compound; symmetry; system; functional; ΔEf [eV atom⁻¹]; measured
ferroelastic Pb3(PO4)2; -; -; r²SCANh; -2.07; formation enthalpy = -620.3 kcal/mol (single crystal, 298 K)
grumiplucite (Bi2HgS4); C2/m, #12; -; r²SCAN+rVV10; -0.41; -
GeV2Se5; Pm; -; r²SCAN+rVV10; -0.70; -
ScIrB2; Pnma, #62; no spin; r²SCAN; -0.88; -